Simulation summary

1. SnGe2Se2Te (space group P3m1), (11-20) surface, 6.2 Å film: HSE06@PBE ionisation energy 5.1 eV
2. Ni2GeSi (space group Pmm2), neutral Si vacancy, 32-atom cell, from the pure elements: DFT-r2SCAN (remark: doubtful: it includes the strain energy of another functional's geometry) E_form 2.2 eV
3. Zr2CN (space group P4/mmm, tetragonal), scandium replacing zirconium (Sc_{Zr}) (next to 2 C and 4 N), 1 in 16: revPBE (remark: doubtful: it includes the strain energy of another functional's geometry) substitutional energy -0.1 eV
4. ordered AlP0.4As0.6 (space group R3m, rhombohedral), (11-20) surface plane, 8.0 Å film: PBE+D3(BJ) (remark: doubtful: it includes the strain energy of another functional's geometry) specific surface energy 1.0 J m-2
5. zinc-blende InN, silicon replacing nitrogen (Si_{N}), 1 in 16: PET-MAD-S 1.6+D3(BJ) (machine-learned potential) substitutional energy 3.5 eV
6. TaTiSi2 (space group P-6m2, hexagonal), zirconium replacing titanium (Zr_{Ti}), 25% Zr: DFT-PBEsol lattice parameter a 2.941 Å, cell parameter along the c axis 8.331 Å, average distance from the impurity site to the 12 nearest atoms 2.830 Å, atomic volume change ΔΩ/Ω0 2.771 %
7. Bi3SbS2Te4 (space group Cm): PBE0@PBE calculated widest band gap in the vicinity of the Fermi level 1.510 eV, calculated E_gap (HOMO-LUMO) 1.510 eV
8. W2Se3Te (space group C2/m), sheet, 2 layers: PBE+D3(BJ) directionally averaged hole effective mass (harmonic mean) 0.451 m0
9. TlBiF4 (space group P21), neutral Tl-on-Bi antisite, 24-atom cell: HSE06@PBE calculated widest band gap in the vicinity of the Fermi level 3.324 eV, calculated E_gap (HOMO-LUMO) 3.324 eV
10. GaAl2In3Se6 (space group Cm, monoclinic): PBE+D3(BJ) average volume per atom 24 Å3/atom
11. t-ZrO2, (100) surface plane, 9.0 Å film: revTPSS ionisation energy 5.1 eV
12. ordered Ge0.375Si0.625 (space group Amm2, orthorhombic), neutral silicon vacancy defect (v_{Si}) (next to 2 Ge and 2 Si), 32-atom cell, Ge-rich: DFT-PBEsol (remark: doubtful) E_form 3.0 eV